formula	system	theory	mean length of the bonds involved in the stretch [Å]	Cartesian force constant of the bonded pair projected onto the bond axis [eV/Å²]	H-bond contact distance between H and O [Å]
alpha-cristobalite SiO2 (101) surface carrying 4.9 × 10¹⁴ single silanols/cm²	band of the O-H stretch of weakly hydrogen-bonded OH bonded to Si (the higher in wavenumber of 2 such; 2 modes per cell) at the reacting site before the step O-H* + HfCp(NMe2)3 → O-Hf(C5H5)(NMe2)2* + HNMe2, 1.6 nm² cell	r²SCAN+rVV10	0.964	48.9	2.55